cubic Pt3Be (Pm-3m, no. 221); r²SCAN; shear modulus μ 95 GPa; elastic modulus 254 GPa
monoclinic Sr2FeHfO6 (C2/m, no. 12); HSE; computed E_g 0.5 eV
monoclinic TlNbO4 (P2/c, no. 13); r²SCAN; density ρ 7.80 g/cm^3; decomposition energy (negative if stable) -28 meV atom⁻¹; cohesive energy (E_coh) 5.35 eV atom⁻¹
melilite-type Sr2MgSi2O7; HSE; computed minimum vertical gap between the valence and conduction bands 6.68 eV